First-principles data

perovskite lanthanum rhodium oxide, point defect F_O, Wyckoff position 8d at (0.2, 0.55, 0.7) by r2SCAN with HSE06 band edges (remark: further charges may be stable) => ZPL for capture of a valence-band hole (initial charge state 0) 1.58 eV, Franck–Condon shift for hole capture at charge 0 0.32 eV, ⟨ħω⟩ (h⁺ capture, initial q = 0) 45 meV, Huang–Rhys factor (lower bound) for hole capture in the 0 charge state 7.2, classical hole capture barrier (q = 0) 1.21 eV, free-to-bound emission peak (radiative hole capture, initial q = 0) 1.25 eV
Bi₂Sr₂O₇ in Imma, point defect Sn_Bi, 4d position, fractional coordinates 0.25, 0.25, 0.75 by r2SCAN with HSE06 band edges => ZPL position for electron capture by a center of charge 0 1.00 eV, Franck–Condon shift for electron capture at charge 0 0.68 eV, mean phonon energy ħω for electron capture at q = 0 42 meV, Huang–Rhys factor (lower bound) for electron capture in the 0 charge state 16.0, classical activation energy for non-radiative electron capture by a centre of charge 0 0.04 eV
rubidium zirconium phosphate (RbZr₂(PO₄)₃) in R3̄c, point defect Er_Zr by r2SCAN with HSE06 band edges (remark: further charges may be stable) => ZPL position for electron capture by a center of charge 0 4.83 eV, Franck–Condon shift for electron capture at charge 0 1.52 eV, mean phonon energy ħω for electron capture at q = 0 82 meV, classical activation energy for non-radiative electron capture by a centre of charge 0 1.82 eV, Eem (radiative e⁻ capture, initial charge 0) 3.32 eV, emission linewidth at 300 K for electron capture by the 0 charge state 0.87 eV
TmRbP₄O₁₂ in P2₁/c, point defect Mg_Tm by r2SCAN with HSE06 band edges (remark: further charges may be stable) => ZPL position for electron capture by a center of charge 0 5.52 eV, Franck–Condon shift for electron capture at charge 0 1.88 eV, mean phonon energy ħω for electron capture at q = 0 86 meV, Huang–Rhys factor (lower bound) for electron capture in the 0 charge state 21.8, classical activation energy for non-radiative electron capture by a centre of charge 0 1.76 eV, Eem (radiative e⁻ capture, initial charge 0) 3.64 eV